DFT results

r²SCAN+rVV10 predicts that triclinic C28H32N2O4S4 (P-1, triclinic) has an energy spacing of the two uppermost valence bands of 0.03 eV.

r²SCAN+rVV10 gives trigonal Y2H2BrCl3 (P3m1, trigonal) an energy spacing of the two uppermost valence bands of 0.29 eV.

r²SCAN+rVV10 predicts that tetragonal Sr4PbSe5 (I4/m, tetragonal) has an energy spacing of the two uppermost valence bands of 0.67 eV.

r²SCAN predicts that triclinic Sr4Zr3TiO12 (P-1, triclinic) has an energy spacing of the two uppermost valence bands of 0.01 eV.

r²SCAN+rVV10 predicts that K3Mg2CdCl9 (P-3m1) has an energy spacing of the two uppermost valence bands of 0.00 eV.

r²SCAN+rVV10 predicts that triclinic C7H8AgN3O4 (P-1, triclinic) has an energy spacing of the two uppermost valence bands of 0.27 eV.

r²SCAN gives tetragonal K2La2Ti3O10 (I4/mmm, tetragonal) an energy spacing of the two uppermost valence bands of 0.00 eV.

r²SCAN predicts that tetragonal La2ThPN5 (I4/mcm, tetragonal) has an energy spacing of the two uppermost valence bands of 0.00 eV.

r²SCAN predicts that monoclinic Ag2Se2O7 (P21/c, monoclinic) has an energy spacing of the two uppermost valence bands of 0.00 eV.

r²SCAN gives CaTiO3 (Imma) an energy spacing of the two uppermost valence bands of 0.13 eV.

r²SCAN predicts that orthorhombic Li5ReN4 (Pmmn, orthorhombic) has an energy spacing of the two uppermost valence bands of 0.00 eV.

r²SCAN+rVV10 predicts that copper(I) bromide-IV (P4/nmm, tetragonal) has an energy spacing of the two uppermost valence bands of 0.00 eV.

r²SCAN+rVV10 gives K2NaInBr4 (P2/m) an energy spacing of the two uppermost valence bands of 1.70 eV.

r²SCAN+rVV10 gives tetragonal Ba8P4OF2 (I4/mmm, tetragonal) an energy spacing of the two uppermost valence bands of 0.00 eV.

r²SCAN+rVV10 predicts that trigonal SnSb4Se7 (P-3m1, trigonal) has an energy spacing of the two uppermost valence bands of 0.31 eV.

r²SCAN+rVV10 gives monoclinic KPHSe3 (C2/m, monoclinic) an energy spacing of the two uppermost valence bands of 0.23 eV.

r²SCAN+rVV10 gives monoclinic Ba2TiSe5 (P21/c, monoclinic) an energy spacing of the two uppermost valence bands of 0.00 eV.

r²SCAN+rVV10 gives tetragonal Cs2AuHgCl (P4/nmm, tetragonal) an energy spacing of the two uppermost valence bands of 0.62 eV.

r²SCAN gives monoclinic Na2CdSnO4 (P2/m, monoclinic) an energy spacing of the two uppermost valence bands of 0.24 eV.

r²SCAN+rVV10 gives rhombohedral KSmSeS (R3m, rhombohedral) an energy spacing of the two uppermost valence bands of 0.00 eV.

r²SCAN+rVV10 gives trigonal Tm2H2BrCl3 (P3m1, trigonal) an energy spacing of the two uppermost valence bands of 0.30 eV.

r²SCAN+rVV10 predicts that trigonal Nb3SCl7 (P3m1, trigonal) has an energy spacing of the two uppermost valence bands of 0.00 eV.

r²SCAN+rVV10 predicts that orthorhombic Rb2KLiTe2 (Ibam, orthorhombic) has an energy spacing of the two uppermost valence bands of 0.00 eV.

r²SCAN gives K2PbP4O12 (I-4) an energy spacing of the two uppermost valence bands of 0.87 eV.

r²SCAN gives monoclinic B3AsO6 (C2, monoclinic) an energy spacing of the two uppermost valence bands of 0.56 eV.

r²SCAN predicts that monoclinic Ca2AlNbO6 (C2/m, monoclinic) has an energy spacing of the two uppermost valence bands of 0.21 eV.

r²SCAN+rVV10 predicts that triclinic C6H6KNaO7 (P-1, triclinic) has an energy spacing of the two uppermost valence bands of 0.02 eV.

r²SCAN+rVV10 predicts that BiGaCl4 (C2/c) has an energy spacing of the two uppermost valence bands of 0.02 eV.

r²SCAN predicts that triclinic MgSnF4 (P-1, triclinic) has an energy spacing of the two uppermost valence bands of 1.24 eV.

r²SCAN+rVV10 predicts that monoclinic KLa5C2Cl10 (P21/c, monoclinic) has an energy spacing of the two uppermost valence bands of 0.00 eV.

r²SCAN gives orthorhombic gallium niobate (GaNbO4) (Pnc2, orthorhombic) an energy spacing of the two uppermost valence bands of 0.24 eV.

r²SCAN gives tetragonal FrLiZnS2 (I-4m2, tetragonal) an energy spacing of the two uppermost valence bands of 0.00 eV.